DFT results

clean amorphous InGaZnO4 surface, Sn atom (bonded to 4 N, and to 2 O of the surface) of intact adsorbed Sn(NMe2)4, 0.86 nm⁻² coverage / HSE06 ΔSCF on r2SCAN+rVV10 geometries (remark: its lab check passed, but had no case like this; one small patch, and a learned potential made the glass; its calibration, in a metal, may not carry over) / core-level Sn 3d5/2 binding energy (from the vacuum level of the adsorbate-free surface, calibrated to one measured line) 492.68 eV
amorphous In-Zn mixed oxide with a molar In-to-Zn ratio of 1:2, O atom (bonded to 1 In and 3 Zn; 2.75 Å from the defect) at an O vacancy holding one H (charge +1; as H on metal; the missing O was bonded to 2 In and 2 Zn; nearest metals Zn at 1.9 Å, In at 2.1 Å, In at 2.3 Å, Zn at 2.9 Å and Zn at 3.5 Å) / HSE06 on r2SCAN geometries (remark: such values missed their lab check; a learned potential made the glass; the sign means little, as η is near 1) / quadrupole coupling C_Q of ¹⁷O -2.57 MHz
amorphous In-Zn oxide (In:Zn = 1:5), O atom (bonded to 1 In and 3 Zn at 1.93 to 2.12 Å), defect-free, quenched sample 2 / HSE06 on r2SCAN geometries (remark: such values missed their lab check; a learned potential made the glass) / quadrupole coupling C_Q of ¹⁷O -1.34 MHz
otherwise Cl-terminated Si(001)-(2×1), reaction SiCl2(g) → SiCl2* (addition to dangling bonds; the Si atom bridges the two sites) at the two atoms of one dimer (bare Si and bare Si), periodic surface cell, 2.36 nm² / HSE06-D3(BJ)//r2SCAN+rVV10 with a ωB97M-V cluster correction (remark: r2SCAN+rVV10 missed its lab check on barriers; a barrierless path may exist; a lower path may exist; the saddle may be that of another motion) / activation barrier (from the adsorbed state) 0.19 eV / transition-state energy (relative to the separated reactants) -1.34 eV / reverse barrier 0.92 eV
amorphous In-Ga-Zn-O (In:Ga:Zn = 4:2:3), metal with a share of the trapped electrons at interstitial H (charge -1; with two electrons trapped on metals) / HSE06 on r2SCAN geometries (remark: such values missed their lab check, which had only other elements; a learned potential made the glass; most sites may ionize in a larger cell; some sites include a lasting rearrangement of the glass; most sites are probably less stable than at charge +1) / size of the quadrupole coupling C_Q of ¹¹⁵In (mean over the 5 sites where it's bonded to 5 O) 150 MHz
hexagonal La2O3, complex formed by hydrogen in an interstitial position and hydrogen in an interstitial position, charge +2, at a 4-fold site of O, C1 but nearly Cs symmetry / r²SCAN / bond length H-O (the 2nd shortest at the defect) 0.989 Å / distance H···O (to the nearest acceptor that one of the defect's two H faces) 1.676 Å / bond length H-O (the shortest at the defect) 0.988 Å / distance H···O (to the nearest acceptor that the other of the defect's two H faces) 1.691 Å / net spin moment 0 μB
hydroxylated (001) face of monoclinic-phase HfO2 with bridge-bonded OH at an areal density of 7.6 nm⁻², band of the O-H stretch of OH bonded to two Hf (4 modes per cell) at the reacting site before the step O-H* + HfCl4 → O-HfCl3* + HCl, supercell cross-section 1.1 nm² / r2SCAN+rVV10 (remark: such values missed their lab check in r2SCAN+rVV10) / harmonic wavenumber (intensity-weighted mean) 3819 cm-1 / anharmonic wavenumber (Morse estimate) 3633 cm-1 / harmonic wavenumber with D in place of H 2780 cm-1
loss of one H atom from adsorbed CH3CHO to the Ir(211) surface, leaving CH3CO* and H* / harmonic transition-state theory on optB88-vdW//rev-vdW-DF2 (remark: the same calculation in rev-vdW-DF2 missed its lab check on barriers) / log10 of the forward rate constant in s⁻¹ (200 °C) 12.7 / log10 of the forward rate constant in s⁻¹ (300 °C) 12.7 / log10 of the forward rate constant in s⁻¹ (400 °C) 12.7 / log10 of the backward rate constant in s⁻¹ (300 °C, per site at unit coverages) 4.5 / log10 of the reaction probability per collision from the gas (300 °C) 0.0
HfI4 adsorbate on an a-Si2N2O slab (areal densities in nm⁻²: NH2 = 1.7, OH = 3.4, NH = 3.4), molecular adsorbate, areal density 0.85 nm⁻² / r2SCAN+rVV10 (remark: one small patch, and a learned potential made the glass; the surface is metastable, as it has a lower form; a bond of the surface opens) / shortest bond from adsorbate Hf to surface O 2.03 Å / shortest hydrogen bond (N-H···I, from the surface's H to the acceptor) 2.93 Å / largest change in Hf-I bond length on adsorption 0.154 Å
Si-terminated tetragonal MoSi2(112) with one Mo atom 1.1 Å below the surface replaced by Ni / BEEF-vdW on rescaled rev-vdW-DF2 geometries (remark: the same calculation in rev-vdW-DF2 missed its lab check on pure metals; metastable, as a structure with a displaced host atom lies lower) / substitution energy (Ni taken from ferromagnetic solid Ni, Mo returned to solid Mo) 1.10 eV / segregation energy (from the like site 5.0 Å deep, negative if this site is favored) -0.77 eV
gas-phase dissociative electron attachment e⁻ + NiH(dmap) → Ni(dmap)⁻ + H, dmap: 1-dimethylamino-2-propoxo / ωB97M-V//ωB97X-D3(BJ) (remark: not checked against measurements; a ground state's spin is unsure) / thermochemical threshold energy at 0 K 2.57 eV
amorphous SiO2 with 4.1×10¹⁴ OH/cm², reaction O-H* + MoOF4 → O-MoOF3* + HF at a full inhibitor layer of bis(dimethylamino)dimethylsilane (bound by SiMe2(NMe2)2 + H* → SiC4H12N* + C2H7N; 2.1 per nm²), less one molecule per cell,, simulation cell cross-section 1.45 nm² / r2SCAN+rVV10 (remark: one patch of a glass that a learned potential made; the reference layer relaxed to a lower form; the slab has a lower form) / reacting H-F distance at the transition state 1.47 Å / reacting Mo-O distance at the transition state 2.03 Å / reacting O-H distance at the transition state (shortest of 3) 1.04 Å / reacting O-H distance at the transition state (longest of 3) 1.36 Å / reacting Mo-F distance at the transition state 2.08 Å